Mg2AuAg (space group I-4m2)
functional: r²SCAN
formation energy: -0.4 eV/atom